First-principles data

At the r²SCAN level, Hf on Al's site in RuAl (space group Pm-3m) (remark: not checked against measurements) shows a formation energy above that of the most favorable Hf site, at the Ru-rich extreme where the formation energy of a native defect falls to zero of 0.00 eV, a formation energy above that of the most favorable Hf site, at the Al-rich extreme where the formation energy of a native defect falls to zero of 0.00 eV and a relative formation energy of Hf (most stable site = 0) at chemical potentials midway between the two limits of 0.00 eV.

At the r²SCAN level, a Hf interstitial defect in cobalt disilicide (space group Fm-3m, No. 225) (remark: not checked against measurements) shows a formation energy above that of the most favorable Hf site, at the Co-rich extreme where the formation energy of a native defect falls to zero of 0.00 eV, a formation energy above that of the most favorable Hf site, at the Si-rich extreme where the formation energy of a native defect falls to zero of 0.00 eV and a relative formation energy of Hf (most stable site = 0) at chemical potentials midway between the two limits of 0.00 eV.